When Sc₂Ag₂SSe₃ (space group C2) is calculated with HSE, the highest Γ-point phonon frequency of the simulation cell is 342.8 cm^-1.
We ran GGA-PBEsol on Bi₃Sn₄In₄Sb (space group P4̄3m) and found that its highest Γ-point phonon frequency of the simulation cell is 108.1 cm^-1.